Crystal  Space group  System  Functional  Remark  Result
Ca₂Mg₅As₃N₂  I4/mmm  neutral Cᵢ, 24-site supercell, all Δμ = 0 relative to the elemental phases  SG4  doubtful: it includes the strain energy of another functional's geometry  E_form 2.62 eV
Ti3HfCN3  Pm-3m  neutral N interstitial, 32-atom cell  HSE06  -  density of states within about 0.4 eV of the Fermi energy 0.282 states/eV per atom
La₂GaSi₃  Fmmm  -  PBEsol  -  density of states within about 0.4 eV of the Fermi energy 0.591 states/eV per atom
beryllium diphosphide  C2/c  Au(P) (site 4 of 5), 1/32 substitution  HSE06  -  substitution energy 1.74 eV